Simulation summary

## NbPd14Ag in P4/mmm, tetragonal, Zn incorporated on the Pd sublattice (Zn(Pd)) (site 1 of 5), site fraction 1/28
DFT (PBEsol) results
substitution energy: -1.17 eV

## Rh2B(001) surface in Pnnm, orthorhombic, 6.3 Å thick film
rev-vdW-DF2 results
N(E) within ~0.2 eV of EF: 1.048 states/eV per atom

## Au7In6Sb2(0001) surface in P-3m1, trigonal, 18.7 Å thick film
HSE06 hybrid DFT results
calculated energy band gap: 0.00 eV

## Ti4Ge2SnPb in P2/m
r2SCAN+SOC results
N(E) within ~0.4 eV of EF: 0.626 states/eV per atom

## BiBO3 in P21/c
HSE06 hybrid DFT results
calculated widest gap in the density of states around EF: 4.420 eV
calculated HOMO-LUMO gap: 4.420 eV

## Sc2ZrO(10-10) surface in P63/mmc, hexagonal, 13.6 Å thick film
vdW-DF3-opt1 results
workfunction: 3.18 eV

## In4NAs3 in P-4m2, tetragonal, neutral In vacancy defect (Vac(In)) (next to 4 As), cell size N_atoms = 32
DFT (PBEsol) results
remark: doubtful
net spin magnetic moment per cell: 0.141 Bohr magnetons
largest on-site spin moment: 0.013 Bohr magnetons

## Bi2Sb4SeTe8, neutral Se-on-Sb antisite defect (Se(Sb)) (site 3 of 4) in a sheet, cell size N_atoms = 30
HISS results
calculated widest gap in the density of states around EF: 0.756 eV
largest on-site spin moment: 0.121 Bohr magnetons

## SrAgGe3(100) surface in I4mm, tetragonal, 9.1 Å thick film
r2SCAN+D3(BJ) results
remark: doubtful: it includes the strain energy of another functional's geometry
surface formation energy: 0.74 J m⁻²

## ordered CsCl0.75Br0.25(100) surface in I4/mmm, tetragonal, 7.0 Å thick film
DFT (PBEsol) results
calculated minimum vertical band gap: 4.427 eV

## Sc4BiTe3 in Pmmm, orthorhombic
r2SCAN meta-GGA results
V/N: 26.0 Å3/atom

## TiMo3S2Se6 in Cm, monoclinic
rVV10 results
N(E) within ~0.4 eV of EF: 0.366 states/eV per atom

## Ni2Sn3, slab model of the (0001) surface, thickness ≈ 12 Å, In substituted for the outermost Sn
HSE06 hybrid DFT results
remark: doubtful
N(E) within ~0.2 eV of EF: 0.360 states/eV per atom

## Mg2PbS3(11-20) surface in P-3m1, trigonal, 3.8 Å thick film
r2SCAN+D3(BJ) results
ionization potential: 5.91 eV

## Ti2Ta2Ge3Si5 in C2, monoclinic, As incorporated on the Si sublattice (As(Si)) (next to 4 Ge, 5 Si, 3 Ta and 2 Ti), site fraction 1/10
SevenNet-l3i5 (machine-learned potential) results
substitution energy: 0.20 eV

## double perovskite Ba2InSbO6, Hg incorporated on the In sublattice (Hg(In)), site fraction 1/4
DFT-LDA results
remark: doubtful: a missing or small moment may come from starting with too little spin, or none
net spin magnetic moment per cell: 0.000 Bohr magnetons
largest on-site spin moment: 0.000 Bohr magnetons

## Mg2LaPt2 in P2/m, Ca substituting for Mg, 1 in 12
PET-OMAD-S (machine-learned potential) results
substitution energy: 0.40 eV

## Mg4GaSn(101) surface in P4/mmm, tetragonal, 11.4 Å thick film
r2SCAN+D3(BJ)-ATM results
workfunction: 3.69 eV

## BaMg, slab model of the (101) surface, thickness ≈ 12 Å, Sr substituted for the outermost Ba
r2SCAN meta-GGA results
workfunction: 2.72 eV

## Sc6BiO12 in R-3, neutral O vacancy (4-fold site), 38-atom cell, from the pure elements
SevenNet-l3i5 (machine-learned potential) results
E_f: 0.48 eV

## ZrTi4Mn in C2/m, Ta substituting for Zr, 25% Ta
r2SCAN+rVV10 results
N(E) within ~0.4 eV of EF: 0.894 states/eV per atom

## SrSc2O4 in Cmcm
r2SCAN meta-GGA results
electron effective mass: 0.77 m_e

## MgSnSb2 in I-42d, (110) surface, 4.6 Å film
HSE06 hybrid DFT results
ionization potential: 5.49 eV

## Ag5CuAl4 in Pm, monoclinic, Au incorporated on the Ag sublattice (Au(Ag)) (site 4 of 5), site fraction 1/20
optPBE-vdW results
N(E) within ~0.4 eV of EF: 0.266 states/eV per atom

## CoNiCu2 in P-6m2, hexagonal, Zn incorporated on the Co sublattice (Zn(Co)), 12.5% Zn-doped
r2SCAN meta-GGA results
unit-cell parameter a: 2.481 angstrom
lattice constant c: 16.70 angstrom
mean dopant-site bond length (CN = 12): 2.525 angstrom
relative variation of the volume per atom: 0.466 %

## Nb3TeCl7, neutral Cl vacancy (site 2 of 3) in a sheet, 33-atom cell
HSE12 results
net spin magnetic moment per cell: 1 Bohr magnetons

## ordered Hf0.2Zr0.8C(110) surface in I4/mmm, tetragonal, 9.3 Å thick film
PET-OMat-S (machine-learned potential) results
surface formation energy: 1.61 J m⁻²

## TaMoN in P4/nmm
HISS results
N(E) within ~0.4 eV of EF: 0.199 states/eV per atom

## LaYAg2 in P4/mmm, tetragonal
SCAN+rVV10 results
remark: doubtful: it includes the strain energy of another functional's geometry
ΔHf: -0.36 eV per atom

## ScSeCl in Pmmn, orthorhombic
PET-MAD-S 1.6+D3(BJ) (machine-learned potential) results
ΔHf: -2.22 eV per atom

## ZrFe4Al8 in C2/m, monoclinic, neutral Al vacancy defect (Vac(Al)) (12-fold site), 26-atom supercell, referenced to the pure elements
HSE06 hybrid DFT results
remark: doubtful: it includes the strain energy of another functional's geometry
E_f: 2.12 eV

## Cu2Sb-type MnAlGe in P4/nmm, Si substituting for Mn, 12.5% Si
HISS results
N(E) within ~0.4 eV of EF: 0.212 states/eV per atom
spin polarization around the Fermi energy: -18.60 %
net spin magnetic moment per cell: 18.06 Bohr magnetons
largest on-site spin moment: 3.404 Bohr magnetons